DFT results

| Compound | Space group | Theory | Remark | Heat of formation [eV/atom] |
|---|---|---|---|---|
| Fe3Co4Ni2Ga3 | P-3m1 | DFT-PBE | - | -0.21 |
| MoNbS4 | P2/m, No. 10 | r²SCAN+rVV10 | doubtful: it includes the strain energy of another functional's geometry | -0.99 |
| ordered Hf0.25Zr0.25Ti0.5N | Cccm, No. 66 | MACE-MPA-0 (machine-learned potential) | - | -1.75 |
| Ge5Si7 | P3m1, No. 156 | DFT-PBE | - | 0.04 |
| NiCoFe2 | P3m1, No. 156 | MACE-MPA-0 (machine-learned potential) | - | 0.05 |
| PbSn | Fm-3m, No. 225 | DFT-PBE | - | 0.15 |
| ordered AlAs0.5Sb0.5 | P-4m2, No. 115 | PBEsol+D3(BJ)+SOC | - | -0.17 |
| TiSnS4 | Cm | PBE+D3(BJ) | - | -0.88 |